Simulation summary

amorphous In-Ga-Zn-O (In:Ga:Zn = 2:1:1), O atom (bonded to 2 In and 1 Zn; 3.81 Å from the defect) at an O vacancy holding one H (charge +1; as H on metal; the missing O was bonded to 2 In and 2 Zn; nearest metals Zn at 1.8 Å, Zn at 2.0 Å, In at 2.3 Å, In at 2.6 Å and Ga at 3.4 Å) / HSE06 on r2SCAN geometries (remark: such values missed their lab check; a learned potential made the glass) / quadrupole coupling C_Q of ¹⁷O: 2.48 MHz
P-4m2 Si₃Ge with 7.5×10²⁰ Al atoms/cm³ occupying 2.08% of the Si positions, ordered alloy, periodic array of neutral dopants, site beside 2 Si and 2 Ge, at the undoped r2SCAN lattice, site symmetry mm2 / DFT-r2SCAN (remark: not checked against measurements; another form is close in energy, and other methods may prefer it) / mean nearest-neighbor distance of Al: 2.432 Å / shortest nearest-neighbor distance of Al: 2.424 Å / longest nearest-neighbor distance of Al: 2.440 Å / displacement of Al from the lattice site: 0.01 Å / mean nearest-neighbor distance of the replaced atom in the undoped host: 2.379 Å / mean linear lattice strain if the cell were freed: 0.124 %
Br–Rh pair (neutral atoms, isolated), lowest-energy electronic solution found, interaction potential in units of the bare nucleus–nucleus Coulomb energy / scalar-relativistic r2SCAN (remark: not checked against measurements; the basis may hold a barely bound electron too tightly) / screening function (0.35 Å apart): 0.100 / screening function (0.4 Å apart): 0.0806
freestanding (001)-oriented HfO₂ thin film 6 cation layers thick, cut from the ferroelectric orthorhombic Pca2_1 phase, polar axis c, with 2 × (O added as a peroxide) on each face per 26 Å² cell, faces named by its polarization as cut / r2SCAN on r2SCAN+rVV10 geometries (remark: not checked against measurements; the film left that phase as it relaxed, and what it became depends on the search; rough, as the bare film leaves this phase) / energy change from the bare film (per O added as a peroxide, taking up O2, negative if favorable): 0.367 eV
gaseous CH2FCl, name: chlorofluoromethane / r2SCAN-D4//ωB97X-D3(BJ) / adiabatic ionization energy: 11.20 eV
beta-Si₃N₄, complex of substitutional C on the Si site and the N vacancy, charge +1, Cs symmetry, local vibrational mode: the 2nd highest of 2 / PBEsol at r2SCAN's lattice / harmonic wavenumber: 1226 cm-1
Si(001)/SiO₂/HfO₂ stack, Si atom (bonded to 2 O at 1.64 to 1.66 Å and 2 Si at 2.30 to 2.33 Å; bonded to the added O; 0.7 Å into the Si from the Si/SiO2 interface at the channel's upper face) at a Si dangling bond (backed by two Si and one O) with added OH (charge 0; 0.2 Å into the amorphous SiO2 from the Si/SiO2 interface at the channel's upper face) in a stack / PBEsol ΔSCF on HSE06 geometries (remark: atoms' shifts narrowly missed their lab check; one small model of the interface; the frozen core made Si's shifts 12% too large in test molecules) / core-level Si 2p binding-energy shift (relative to the same atom without the defect): 0.47 eV / initial-state part of the Si 2p shift (relative to the same atom without the defect): 0.36 eV / final-state (screening) part of the Si 2p shift (relative to the same atom without the defect): 0.11 eV
Si(100)-(2×1) with H-Si-Si-H surface dimers (one H per dimer atom), reaction Si-H* + AcOH → Si-OAc* + H2 (AcOH = acetic acid), cell footprint 1.18 nm², gas pressure set to 10 Pa / transition-state theory on r2SCAN+rVV10 (remark: not checked against measurements) / log10 of the prefactor of desorption of the gaseous product in s⁻¹ (250 °C): 12.4 / log10 of the rate constant of desorption of the gaseous product in s⁻¹ (250 °C): 12.8
atomic Cl on the Al-terminated θ-CuAl2(001) surface, 1.4 Cl/nm², most stable site / rev-vdW-DF2 / imaginary vibrational frequency of Cl in the fixed host (lowest of three modes): 49 cm⁻¹ / vibrational frequency of Cl in the fixed host (middle of three modes): 59 cm⁻¹ / vibrational frequency of Cl in the fixed host (highest of three modes): 281 cm⁻¹
Co(NO) on Al/Co-terminated CoAl(110) / rev-vdW-DF2 / net Bader charge on the adsorbate: -0.42 e / work function change on adsorption (one adsorbate per 0.91 nm²): 0.15 eV / highest harmonic wavenumber of the adsorbate: 1801 cm-1
acid hydrolysis of the Si–O bond in SiF₃-OGe(OH)₃ (a cluster model of SiGe oxide) with aqueous H₃O⁺, 3 extra explicit H2O, [etchant] = 1 M, associative pathway / ωB97M-V/SMD//B3LYP-D4 (remark: this method missed its lab check; probably too high, as the hydronium must stay beside the bond) / gas-phase electronic part of the Gibbs energy barrier at 25 °C: 35.0 kJ/mol / continuum solvation part of the Gibbs energy barrier at 25 °C: -59.0 kJ/mol / zero-point part of the Gibbs energy barrier at 25 °C: 16.2 kJ/mol / thermal enthalpy part of the Gibbs energy barrier at 25 °C: -7.9 kJ/mol / entropic (-TΔS) part of the Gibbs energy barrier at 25 °C: 73.6 kJ/mol
rutile cell of 8 TiO₂ formula units in which hafnium replaces 1 of the titanium atoms, (101) film commensurately strained to IrO₂, P1̄ symmetry, axes in the ideal rutile setting / DFT-PBEsol (remark: not checked against measurements; for one orientation of the dopants) / lattice constant a: 4.653 Å / lattice constant b: 4.472 Å / lattice constant c: 2.991 Å / volume per formula unit: 31.12 Å³ / largest deviation of a cell angle from 90°: 1.3 degrees